- CuGaTeS (Cc), Te vacancy, defect formation energy minimized over growth conditions: r2SCAN with HSE06 band edges (remark: further charges may be stable) formation energy with Fermi level at valence band top (charge -4) 7.57 eV
- (110)-oriented orthorhombic zirconium molybdate surface, top layer O, then O, O and Mo: r2SCAN surface energy 0.56 J/m2
- (201̄)-oriented In₂F₃ surface (C2/m), top layer F, then In, from the bulk band edges: HSE06 ionization potential 5.20 eV
- germanium disulfide (GeS₂) (P4₂/nmc), Ge vacancy: r2SCAN+rVV10 with HSE06 band edges transition level above valence band (+1/0) 0.40 eV, transition level below conduction band (+1/0) 1.86 eV, transition level above valence band (0/-1) 1.41 eV, transition level below conduction band (0/-1) 0.86 eV, transition level above valence band (-1/-2) 1.55 eV, transition level below conduction band (-1/-2) 0.71 eV